Computed values

formula; case; method; remark; result
antipolar o-Hf₀.₅Zr₀.₅O₂ (011) film (Pbca, freestanding, 8 cation layers thick); hkl relative to a 10.0 Å × 5.2 Å × 5.1 Å cell, alternating Hf and Zr cation planes, unpassivated; r²SCAN+rVV10; not checked against measurements; "mean bond length of O bound to 2 cations (at the face with the higher vacuum level) 2.01 Å; mean Bader charge of O bound to 2 cations (at the face with the higher vacuum level) -1.26 e; mean bond length of O bound to 3 cations (at the face with the higher vacuum level) 2.14 Å; mean Bader charge of O bound to 3 cations (at the face with the higher vacuum level) -1.32 e"
vacuum-separated ZrO₂ (100) slab containing 6 cation planes and constructed from the cubic structure (space group Fm-3m); bare surfaces, constrained to its original symmetry; r²SCAN+rVV10; "not checked against measurements; keeps its phase only while its symmetry is held"; "mean bond length of O bound to 2 cations (at the surface) 1.96 Å; mean Bader charge of O bound to 2 cations (at the surface) -1.20 e; mean bond length of O bound to 4 cations (at the surface) 2.26 Å; mean Bader charge of O bound to 4 cations (at the surface) -1.39 e"
a free-standing (110) film of 6 cation layers cut from tetragonal (P42/nmc) HfO2; indexed on a 3.6 × 3.6 × 5.2 Å cell, at +1.5% biaxial strain, bare, held to its symmetry; r²SCAN+rVV10; "not checked against measurements; keeps its phase only while its symmetry is held"; "mean bond length of O bound to 2 cations (at the surface) 2.05 Å; mean Bader charge of O bound to 2 cations (at the surface) -1.27 e; mean bond length of O bound to 4 cations (at the surface) 2.25 Å; mean Bader charge of O bound to 4 cations (at the surface) -1.34 e"